| Compound | Space group | Functional | Result |
|---|---|---|---|
| CdTiTeO$_6$ | P312 | PBEsol | Voigt–Reuss–Hill shear modulus 47.01 GPa; E$_{Hill}$ 125.1 GPa; stiffness matrix element C11 255.2 GPa; stiffness matrix element C12 137.8 GPa; stiffness matrix element C13 70.58 GPa |
| HfFeGe | P4/nmm | MACE-MPA-0 (machine-learned potential) | Voigt–Reuss–Hill shear modulus 57.75 GPa; E$_{Hill}$ 151.4 GPa; stiffness matrix element C11 186.4 GPa; stiffness matrix element C12 67.48 GPa; stiffness matrix element C13 123.5 GPa; stiffness matrix element C33 253.0 GPa |
| SrCaPI | R3m | PBEsol | Voigt–Reuss–Hill shear modulus 20.92 GPa; E$_{Hill}$ 52.09 GPa; stiffness matrix element C11 68.86 GPa; stiffness matrix element C12 19.85 GPa |
| CoNiAs | F$\bar{4}$3m | PET-OMat-S (machine-learned potential) | Voigt–Reuss–Hill shear modulus 54.37 GPa; E$_{Hill}$ 146.8 GPa; stiffness matrix element C11 212.5 GPa; stiffness matrix element C12 137.9 GPa; stiffness matrix element C44 69.97 GPa; ν$_H$ 0.350 |
| CaFe$_2$Si$_2$ | Fmmm | PET-OMat-S (machine-learned potential) | Voigt–Reuss–Hill shear modulus 60.53 GPa; E$_{Hill}$ 150.2 GPa; ν$_H$ 0.241; longitudinal acoustic velocity (polycrystalline average) 6.284 km s⁻¹; speed of sound (shear waves, polycrystal) 3.673 km s⁻¹; Θ$_D$ (elastic) 487.5 K |
| CsRbBi$_2$S$_4$ | C2 | PET-MAD-S 1.6 (machine-learned potential) | Voigt–Reuss–Hill shear modulus 6.60 GPa; E$_{Hill}$ 17.14 GPa; ν$_H$ 0.298; longitudinal acoustic velocity (polycrystalline average) 2.288 km s⁻¹; speed of sound (shear waves, polycrystal) 1.227 km s⁻¹; Θ$_D$ (elastic) 123.3 K |
| Pt$_7$Ga$_2$Sn | I4/mmm | PET-MAD-S 1.6 (machine-learned potential) | Voigt–Reuss–Hill shear modulus 56.72 GPa; E$_{Hill}$ 154.0 GPa; stiffness matrix element C11 242.0 GPa; stiffness matrix element C12 145.6 GPa; stiffness matrix element C13 152.8 GPa; stiffness matrix element C33 235.2 GPa |
| NaSrBO$_3$ | C2/m | PBEsol | Voigt–Reuss–Hill shear modulus 36.10 GPa; E$_{Hill}$ 94.00 GPa; ν$_H$ 0.302; longitudinal acoustic velocity (polycrystalline average) 5.735 km s⁻¹; speed of sound (shear waves, polycrystal) 3.054 km s⁻¹; Θ$_D$ (elastic) 442.3 K |
| CdHg2Zn2S5 | R3m | Stillinger-Weber (force field) | Voigt–Reuss–Hill shear modulus 31.42 GPa; E$_{Hill}$ 83.45 GPa; stiffness matrix element C11 128.1 GPa; stiffness matrix element C12 59.32 GPa; stiffness matrix element C13 55.89 GPa; stiffness matrix element C33 128.9 GPa |
| RuPtP | F-43m | PET-MAD-S 1.6 (machine-learned potential) | Voigt–Reuss–Hill shear modulus 92.93 GPa; E$_{Hill}$ 246.9 GPa; stiffness matrix element C11 471.4 GPa; stiffness matrix element C12 124.7 GPa; stiffness matrix element C44 59.56 GPa; ν$_H$ 0.329 |
| Rh4Ni | C2/m | PET-OMat-S (machine-learned potential) | Voigt–Reuss–Hill shear modulus 129.5 GPa; E$_{Hill}$ 327.6 GPa; stiffness matrix element C11 431.4 GPa; stiffness matrix element C12 147.2 GPa; stiffness matrix element C13 128.5 GPa; stiffness matrix element C33 420.3 GPa |
| BaCoGa$_6$ | P4/mmm | PET-OMat-S (machine-learned potential) | Voigt–Reuss–Hill shear modulus 31.48 GPa; E$_{Hill}$ 80.44 GPa; stiffness matrix element C11 103.8 GPa; stiffness matrix element C12 31.54 GPa; stiffness matrix element C13 43.35 GPa; stiffness matrix element C33 99.24 GPa |